Computed values

We ran r2SCAN on CsIO3 (space group R3m) (on the lattice of RbIO3) (remark: without LO-TO splitting) and found that its ω_max(Γ) is 760 1/cm. When Sr4Ga6O12Te (space group No. 217) (with the lattice vectors of Sr4Al6O12Te) is calculated with PBEsol (remark: without LO-TO splitting), the ω_max(Γ) is 845 1/cm.